Calculated properties

Formula	Theory	Bond strength as the dissociation enthalpy at T = 298 K [kJ/mol]
the gas-phase reaction SnCl3(OtBu) → SnCl2(OtBu) + Cl	CCSD(T)//PBE0-D3(BJ)	351.9
the gas-phase reaction MnI2 → MnI + I	ωB97M(2)//PBE0-D3(BJ)	311.4